Simulation summary

compound & space group & case & theory & quadrupole coupling constant C$_{Q}$(²⁷Al) [MHz] & local spin population from Voronoi analysis [electrons] \\
\hline
wurtzite AlN & P6$_{3}$mc, #186 & Ag at the Al position, charge +1, spin 3/2, about C3v symmetry, nucleus: Al with 4 N at 1.87 to 1.90 Å, 3.13 Å from the atom with the most spin, mean of 3 alike & DD-PBE0 on HSE06 geometries & 5.11 & 0.003 \\